Calculations on InAl5N6 (space group Cm) (+2.4% biaxial strain parallel to (100), zero out-of-plane strain) with PBEsol yield a mean electron mass of 0.25 electron masses.